Simulation summary

crystal & symmetry & case & experiment & method & E$_{B}$ of the lowest-lying direct exciton [eV] & energy of the first bright exciton [eV] & BSE refractive index at 589 nm \\
\hline
Na3AlF6 & I4/mmm & at 20 GPa & Na3AlF6 (P21/c) at ambient pressure: refractive index = 1.33 (visible spectrum) & HSE06+BSE & 1.784 & 6.756 & 1.394 \\